Simulation summary

The Y-Li pair (YAl–LiAl) in w-aluminum nitride (charge -1, spin 1/2, about Cs symmetry, nucleus: Al with 4 N at 1.84 to 1.91 Å, 4.67 Å from the atom with the most spin, mean of 2 alike) was studied in PBEsol on HSE06 geometries (remark: the isotropic part lacks core polarization), where its a$_{iso}$(²⁷Al) equals 1.37 MHz and its axial part b of the aluminum-27 hyperfine interaction (A∥ = A$_{iso}$ + 2b) equals 1.45 MHz.
Within HSE06, the La-Cl pair (LaAl–ClO) in corundum (aluminum oxide) (charge 0, spin 1/2, about C1 symmetry, nucleus: Al with 6 O at 1.80 to 2.03 Å, 4.9 Å from the atom with the most spin) (remark: this charge is never the stable one; the isotropic part lacks core polarization) is found to have an a$_{iso}$(²⁷Al) of 42.1 MHz and an axial part b of the aluminum-27 hyperfine interaction (A∥ = A$_{iso}$ + 2b) of 1.30 MHz.